Calculated properties

[RPBE on rescaled PBEsol geometries] RuAl (Pm-3m, cubic), (5 4 -1) face, stepped surface with (110) terraces, unreconstructed (remark: not checked against measurements): work function = 4.52 eV
[r2SCAN+rVV10] B1-phase AlN with Lu occupying 41.7% of cation sites, relaxed lattice parameters and positions (zero stress), one Al28Lu20N48 SQS, no configurational averaging: effective coordination number of Al = 5.1, mean bond length around Al = 2.062 Å, effective coordination number of Lu = 5.7, mean bond length around Lu = 2.272 Å, effective coordination number of N = 5.0, mean bond length around N = 2.130 Å
[RPBE//rev-vdW-DF2] the reaction NH3* + Br* → NH2* + HBr* on Al/Sc-terminated Al3Sc(111) (remark: not checked against measurements): energy of reaction with all species adsorbed separately = 1.49 eV
[ωB97M-V//r2SCAN+rVV10] Hf(MeCp)2Me(OMe) adsorbed on hydroxylated anatase TiO2(001), with 4.7 terminal OH per nm², coverage 0.39 per nm², intact (remark: not checked against measurements; the real surface's reconstruction is left out): adsorption energy, negative when adsorption is favourable = -1.22 eV
[harmonic transition-state theory on rev-vdW-DF2] the reaction AlHI* → AlH* + I* on Al/Ir-terminated IrAl(110) (remark: this method missed its lab check on barriers; the barrier may be far too high, as the path may not begin at the reactant's lowest pose; DFT didn't follow the whole path; the saddle is mainly another motion than the bond's breaking): log10 kb (s⁻¹ per site, unit coverages) at 300 °C = 7.2
[r²SCAN] Al (Fm-3m), in shear on (001) along [100], other stresses relaxed: bond length d of the most stretched Al–Al pair at a shear strain of 0% = 2.820 Å, bond length d of the most stretched Al–Al pair at a shear strain of 1.4% = 2.841 Å, bond length d of the most stretched Al–Al pair at a shear strain of 3.5% = 2.873 Å, bond length d of the most stretched Al–Al pair at a shear strain of 7% = 2.932 Å, bond length d of the most stretched Al–Al pair at a shear strain of 10.5% = 2.999 Å, bond length d of the most stretched Al–Al pair at a shear strain of 14% = 3.074 Å
[HISS] 4H-SiC (P63mc), Se on C's site, on the hexagonal site of C, net spin 1 μB at charge +1 and 0 μB at charge 0 (remark: from an extrapolated curve; such barriers missed their lab check, and real ones can be far lower): Eb,n (classical, CC diagram, q = +1 before capture) = 0.01 eV
[r²SCAN] amorphous In-Ga-Zn oxide (In:Ga:Zn = 1:1:4), O atom (bonded to 2 In and 1 Zn at 1.95 to 2.10 Å), defect-free, quenched sample 2 (remark: such values missed their lab check; a learned potential made the glass): C_Q(¹⁷O) = 4.01 MHz, ηQ = 0.33
[HSE06+rVV10 on r2SCAN+rVV10 geometries] isolated lithium atom on a free-standing hexagonal BN monolayer with a quadruple vacancy, formed by removing one N atom and the three atoms bonded to it (remark: the same calculation in r2SCAN+rVV10 missed its lab check): depth of the deepest binding site below the free-atom energy (positive if bound) = 4.56 eV, relative energy of the deepest site (zero: adatom on pristine sheet) = -4.42 eV
[RPBE ΔSCF on r2SCAN+rVV10 geometries] uncovered (110) face of molybdenum, C atom (in C8H13Pt; bonded to H and 2 C, and to 2 Mo of the surface) of the adsorbed product of the step Pt(MeCp)Me3 → Pt(MeCp)Me2* + Me*, at a coverage of 0.89/nm² (remark: not checked against measurements; the product may have lower forms): core-level C 1s binding-energy shift (relative to C bonded to H, 2 C and Pt in gaseous Pt(MeCp)Me3, 1.43, 1.43 and 2.33 Å from its heavy neighbours, after adding the adsorbate-free surface's work function) = -1.28 eV
[RPBE] Mo/WC(0001) (W-terminated, clean), single adatom (remark: the same calculation in r2SCAN+rVV10 missed its lab check on metal adatoms): adsorption energy relative to the free atom (negative = bound) = -4.377 eV
[GGA-PBEsol] Ca and Ta co-doped wurtzite GaN (33.3% and 16.7% of cation sites, respectively), fully relaxed, single Ga24Ca16Ta8N48 SQS, single domain (remark: the same calculation in r2SCAN+rVV10 missed its lab check; functionals disagree widely): effective piezoelectric coefficient d33,f of a clamped film along c = 12.26 pm/V
[r2SCAN+rVV10//rev-vdW-DF2] CH3NH(ads) → CH3(ads) + NH(ads) on Al-terminated theta-CuAl2(001) (remark: the same calculation in rev-vdW-DF2 missed its lab check): forward barrier Ea,fwd, referenced to the adsorbed reactant = 1.95 eV
[r2SCAN+rVV10] β-Si3N4(0001) (NH2: 6.0 nm⁻², NH: 6.0 nm⁻²), band of the Si-I stretch of I bonded to Si (mixed with the skeletal bend at SiH2 bonded to I and N; one mode per cell) at the reacting site after the step N-H* + SiH2I2 → N-SiH2I* + HI, in-plane cell area of 1.5 nm² (remark: the product may have lower forms): ⟨d⟩ of the stretching bonds = 2.495 Å, Cartesian harmonic force constant k coupling the two atoms along their bond = 7.2 eV/Å²
[ωB97M-V//ωB97X-D3(BJ)] gas-phase dissociation ZnH(SMe)⁻ → Zn(SMe)⁻ + H (remark: not checked against measurements): energy change on dissociation at 0 K = 1.77 eV
[DFT-LDA] Er-substituted wurtzite GaN (33.3% cation-site substitution), relaxed lattice parameters and positions (zero stress), one Ga32Er16N48 SQS, no configurational averaging (remark: not checked against measurements): unit-cell parameter a = 3.352 Å, unit-cell dimension along the c axis = 5.238 Å
[r2SCAN ΔSCF on r2SCAN+rVV10 geometries] uncovered (0001) face of ruthenium, O atom (bonded to C, and to Ru of the surface; accepting an H bond from O) of intact adsorbed hexafluoroacetylacetone (enol), at a coverage of 0.99/nm² (remark: not checked against measurements): core-level O 1s binding-energy shift (relative to O bonded to C in gaseous Hhfac, after adding the adsorbate-free surface's work function) = -3.39 eV, initial-state part of the O 1s shift (relative to O bonded to C in gaseous Hhfac, after adding the adsorbate-free surface's work function) = -0.35 eV, final-state (screening) part of the O 1s shift (relative to O bonded to C in gaseous Hhfac, after adding the adsorbate-free surface's work function) = -3.04 eV
[HSE06 on r2SCAN geometries] amorphous Ga-Zn oxide (Ga:Zn = 1:1), Zn atom (neighbours O at 1.80, 1.88 and 1.98 Å; nearest metal Zn at 2.71 Å; 2.51 Å from the defect) at an O vacancy (charge +2; the missing O was bonded to 2 Ga and 2 Zn; nearest metals Ga at 1.8 Å, Ga at 2.4 Å, Zn at 2.5 Å, Zn at 2.8 Å and Zn at 2.8 Å) (remark: such values missed their lab check; a learned potential made the glass; includes a lasting rearrangement of the glass): C_Q(⁶⁷Zn) = 56.4 MHz, ηQ = 0.53
[ωB97M-V//ωB97X-D3(BJ)] O loss from MoO2Cl(OH)⁺ to give MoOCl(OH)⁺ in the gas phase (remark: not checked against measurements): energy change on dissociation at 0 K = 3.45 eV
[r²SCAN] amorphous phase of In-Ga-Zn-O with 3:1:1 cation stoichiometry, O atom (bonded to 2 In, 1 Ga and 1 Zn; 3.76 Å from the defect) at interstitial H (charge +1; as a hydroxyl; nearest metals In at 2.6 Å, Zn at 2.7 Å, In at 2.7 Å, Ga at 2.7 Å and In at 2.8 Å) (remark: not checked against measurements; a learned potential made the glass; without the cell's charged background, about 0.2 eV higher per unit of positive charge; with the core hole its sign may differ): ΔEB(O 1s, initial state) with respect to the pristine-film O average = 0.47 eV, initial-state O 1s core-level binding energy shift relative to the same atom in the defect-free structure = 0.41 eV
[HSE06 on r2SCAN geometries] amorphous InGaZnO4 (cooled at 3 K/ps), O atom (bonded to 1 In and 3 Ga; 2.76 Å from the defect) at an O vacancy holding one H (charge +1; as H on metal; the missing O was bonded to 3 In and 1 Zn; nearest metals In at 2.1 Å, In at 2.1 Å, In at 2.5 Å, Zn at 2.7 Å and Ga at 3.1 Å) (remark: such values missed their lab check; a learned potential made the glass): C_Q(¹⁷O) = 2.73 MHz
[PBEsol on r2SCAN geometries] VN (P-6m2, hexagonal), neutral vanadium-site vacancy (v_{V}) (remark: not checked against measurements): formation energy with μ_V = E_bulk(V) = 4.79 eV
[transition-state theory on rev-vdW-DF2//r2SCAN+rVV10] NiAl (110), bare, reaction aniline → C6H6N* + H* (by C-H scission), 0.92 nm² slab cell, gas phase at 10 Pa (remark: this method missed its lab check on sticking probabilities; with estimated vibrations): decadic logarithm of the rate coefficient in s⁻¹ for reaction out of the adsorbed state at 250 °C = 2.2
[B2GP-PLYP-D3(BJ)//ωB97X-D3(BJ)] gas-phase dissociation InCl(OEt) → In(OEt) + Cl (remark: not checked against measurements): BDE at 0 K = 1.94 eV